compound, space group, case, functional, density of states N(E) averaged over approximately E_F ± 0.4 eV [states/eV per atom]
MgZr6Bi2, P31m, "neutral Bi vacancy, 27-atom cell", PBEsol, 0.989